First-principles data

Calculations on Bi4O7 (bismuth oxide) in P21, monoclinic with r2SCAN+rVV10 yield a D_calc of 9.42 g/cm3, an energy above the lowest-energy combination of other phases of 22 meV atom⁻¹ and a crystal binding energy relative to isolated atoms of 3.98 eV/atom.

Calculations on As2Te in P-3m1, trigonal (spin-unpolarized) with r2SCAN+D4 yield a D_calc of 6.60 g/cm3 and a density of states at the Fermi level of 0.454 per eV per atom.

Calculations on KSbAs in C2/m, monoclinic with r2SCAN+rVV10 yield a D_calc of 4.03 g/cm3, an energy above the lowest-energy combination of other phases of 8 meV atom⁻¹ and a crystal binding energy relative to isolated atoms of 2.68 eV/atom.

With r²SCAN, we obtain for Lu2Ni3B6 (lutetium nickel boride) in Cmmm, orthorhombic a D_calc of 8.87 g/cm3, an energy above the lowest-energy combination of other phases of -34 meV atom⁻¹, a crystal binding energy relative to isolated atoms of 6.06 eV/atom and a density of states at the Fermi level of 0.34 per eV per atom.